Computed values

Formula, Space group, Case, Method, Result
Ba2NbAs3, "Pnma, No. 62", -, r²SCAN+rVV10, net spin moment 0.00 μB per atom
HfGe, "Cmcm, No. 63", (0 0 1)-oriented surface, the study of adsorption in HSE06+D4 (starting from r²SCAN's structures), energy of adsorption of hydrogen from D4-corrected HSE06 -0.65 eV; energy of adsorption of nitrogen from D4-corrected HSE06 -1.61 eV; E_ads(H) − E_ads(N) (HSE06+D4) 0.96 eV